K24Ag7BiF48 in P-1 / r2SCAN meta-GGA (remark: the magnetic order is undecided) / largest atomic moment 0.95 μB / magnetisation 0.05 T / lead of parallel spins over the best other order -1 meV per magnetic atom
Sr3Ga2N4 in Pnna / HSE06 hybrid DFT / volume 16.1 Å³ per atom
HfPtSi in Pnma, (210) facet / DFT-LDA / work function 4.68 eV
Hf3SiC2 in P63/mmc, (10-10) facet / r2SCAN meta-GGA / surface energy 2.07 J/m²
CoSbS in P213, interstitial H / the study of a defect (r2SCAN, against HSE06's band edges) / defect's formation energy in mid-gap, under the growth that favours it 1.35 eV
TmPd6Bi in Fm-3m, (111) facet, sites: 2 / the study of adsorption in the RPA (on RPBE's orbitals and structures) / energy of CO on one atom less that at its best other site, in the RPA 0.17 eV
NbSeBr3 in P2/c / r2SCAN+rVV10 / density 4.83 g/cm³ / energy above competing phases -2 meV/atom / cohesive energy 3.77 eV/atom
miassite (Rh17S15), O_i / r2SCAN meta-GGA / binding energy of one added O atom -0.06 eV / volume that one added O atom takes up 2.3 Å³ / change of the cell's net moment with one O atom added 0.00 μB